Calculated properties

Q: What does PBEsol on HSE06 geometries give for gallium-site platinum (Pt_Ga) in wurtzite gallium mononitride (P63mc) (charge +2, spin 1/2, about Cs symmetry, nucleus: Ga with 4 N at 1.92 to 1.97 Å, 3.29 Å from the atom with the most spin, mean of 2 alike)?
A: The ⁶⁹Ga nuclear quadrupole coupling eQV_zz/h is 18.1 MHz and the Voronoi spin population of the atom is 0.012 electrons.

Q: What does PBEsol on HSE06 geometries give for oxygen-site selenium (Se_O) in beta-gallium sesquioxide (C2/m) (charge +3, spin 1/2, on the O site with 3 Ga at a mean 1.91 Å, about C1 symmetry, nucleus: Ga with 5 O at 1.88 to 2.02 Å and 1 Se at 2.89 Å, 2.89 Å from the atom with the most spin) (remark: this charge is never the stable one)?
A: The ⁶⁹Ga nuclear quadrupole coupling eQV_zz/h is 17.9 MHz and the Voronoi spin population of the atom is 0.005 electrons.